Calculated properties

gaseous Ga(C4H10NO)(Me)2 (C4H10NO has SMILES CNCCC[O-]), from the crystal with space group P21, 2 formula units per primitive cell
functional: rev-vdW-DF2
dipole moment: 4.76 D
lowest harmonic vibrational frequency: 51 1/cm
average Ga–O bond length: 1.863 Å
average Ga–C bond length: 1.977 Å
average Ga–N bond length: 2.168 Å

gaseous ZnMe(dmae), dmae: 2-dimethylaminoethoxo
functional: PBE0-D3(BJ)
dipole moment: 4.03 D
HOMO eigenvalue: -6.64 eV
computed HOMO-LUMO separation: 6.25 eV
ZPVE: 472.4 kJ mol⁻¹
molar entropy under standard conditions of pressure, 298 K: 433 J/(mol K)
wavenumber of the strongest IR-active mode in the harmonic approximation: 2999 1/cm

an isolated pair of neutral N and V atoms, lowest electronic state found, positive if the V end is positive
functional: scalar-relativistic r²SCAN
dipole moment at a separation of 1.4 Å: 2.31 D

gaseous In(O2CH), name: (formato)indium
functional: ωB97M-V without VV10//ωB97X-D3(BJ)
dipole moment: 1.46 D

gaseous Ir(thd)(C2H4)2, thd: 2,2,6,6-tetramethyl-3,5-heptanedionato
functional: PBE0-D3(BJ)
dipole moment: 2.69 D
HOMO eigenvalue: -5.70 eV
computed HOMO-LUMO separation: 4.30 eV
ZPVE: 1032.3 kJ mol⁻¹
molar entropy under standard conditions of pressure, 298 K: 622 J/(mol K)
wavenumber of the strongest IR-active mode in the harmonic approximation: 1575 1/cm

gaseous Co(OSi(NH2)3)(CO)2
functional: ωB97X-D3(BJ)
remark: a ground state's spin is unsure
dipole moment: 2.31 D

gaseous V(OMe)4
functional: PBE0-D3(BJ)
dipole moment: 0.01 D
HOMO eigenvalue: -6.24 eV
computed HOMO-LUMO separation: 4.58 eV
ZPVE: 438.6 kJ mol⁻¹
molar entropy under standard conditions of pressure, 298 K: 509 J/(mol K)
wavenumber of the strongest IR-active mode in the harmonic approximation: 1109 1/cm

two-atom system of uncharged Ar and Cd in free space, for the lowest state found, signed by the polarity of the cadmium end
functional: scalar-relativistic r²SCAN
dipole moment at a separation of 3.5 Å: -0.36 D

gaseous MoO(SiCl3)Cl3
functional: ωB97X-D3(BJ)
dipole moment: 0.67 D

two-atom system of uncharged Co and Hf in free space, for the lowest state found, signed by the polarity of the hafnium end
functional: scalar-relativistic r²SCAN
dipole moment at a separation of 0.7 Å: 4.41 D
dipole moment at a separation of 0.8 Å: 1.70 D
dipole moment at a separation of 0.9 Å: 1.87 D
dipole moment at a separation of 1 Å: 1.89 D
dipole moment at a separation of 1.1 Å: 1.82 D
dipole moment at a separation of 1.2 Å: 1.78 D

gaseous Ga(acac)(Me)2, from the crystal with space group P-1, 2 formula units per primitive cell, hypothetical packing copied from the In analogue
functional: rev-vdW-DF2
dipole moment: 2.88 D
lowest harmonic vibrational frequency: 23 1/cm
average Ga–O bond length: 1.979 Å
average Ga–C bond length: 1.961 Å

gaseous WClBr4, name: tetrabromochlorotungsten
functional: ωB97M-V without VV10//ωB97X-D3(BJ)
dipole moment: 0.70 D

gaseous C2F3, name: trifluorovinyl radical
functional: ωB97M-V without VV10//ωB97X-D3(BJ)
dipole moment: 0.40 D

two-atom system of uncharged Zn and Sr in free space, for the lowest state found, signed by the polarity of the strontium end
functional: scalar-relativistic r²SCAN
dipole moment at a separation of 3.25 Å: -0.30 D
dipole moment at a separation of 3.5 Å: -0.03 D

gaseous Mn(OH)(CO)3, name: tricarbonyl(hydroxo)manganese
functional: ωB97M-V without VV10//ωB97X-D3(BJ)
dipole moment: 1.25 D

gaseous CoCl2(NCMe), name: (acetonitrile)dichlorocobalt
functional: ωB97M-V without VV10//ωB97X-D3(BJ)
dipole moment: 9.43 D

gaseous ZrF3(NH2), name: amidotrifluorozirconium
functional: ωB97M-V without VV10//ωB97X-D3(BJ)
dipole moment: 2.43 D

gaseous Ir(C2H5)(acac)I, acac: acetylacetonate
functional: ωB97X-D3(BJ)
dipole moment: 6.79 D

gaseous GaEt3
functional: PBE0-D3(BJ)
dipole moment: 0.02 D
HOMO eigenvalue: -6.82 eV
computed HOMO-LUMO separation: 6.27 eV
ZPVE: 507.6 kJ mol⁻¹
molar entropy under standard conditions of pressure, 298 K: 442 J/(mol K)
wavenumber of the strongest IR-active mode in the harmonic approximation: 3028 1/cm

gaseous SnMe3(OPh), name: trimethyl(phenoxo)tin
functional: ωB97M-V without VV10//ωB97X-D3(BJ)
dipole moment: 2.97 D

gaseous Ti(C5H10NO2)4 (C5H10NO2 has SMILES CCN(CC)C(=O)[O-]), from the crystal with space group P21/c, 4 formula units per primitive cell, an ordered model of a disordered crystal
functional: rev-vdW-DF2
remark: a free molecule wasn't fully relaxed
dipole moment: 0.46 D
average Ti–O bond length: 2.101 Å

gaseous PbOF, name: fluorooxolead
functional: ωB97M-V without VV10//ωB97X-D3(BJ)
dipole moment: 4.71 D

gaseous W(C8H10)(CO)3 (C8H10 has SMILES Cc1cccc(C)c1), from the crystal with space group P21/m, 2 formula units per primitive cell, hypothetical packing copied from the Cr analogue
functional: rev-vdW-DF2
dipole moment: 7.01 D
lowest harmonic vibrational frequency: 17 1/cm
average W–C bond length: 2.229 Å

gaseous CF3O, name: trifluoromethoxy radical
functional: ωB97M-V without VV10//ωB97X-D3(BJ)
dipole moment: 0.02 D